At the rev-vdW-DF2 level, Ni(CH3NC(CH3)NCH2) adsorbed on Al/Ni-terminated NiAl(110) shows a Ni–N bond length in the adsorbate of 1.87 angstrom.
At the rev-vdW-DF2 level, Ni(cyclo[CCHCHCHCH])(NO) adsorbed on Ni/Si-terminated NiSi(111) (remark: some starts fell apart, so it may be short-lived) shows a Ni–N bond length in the adsorbate of 2.05 angstrom and a N–O bond length in the adsorbate of 1.52 angstrom.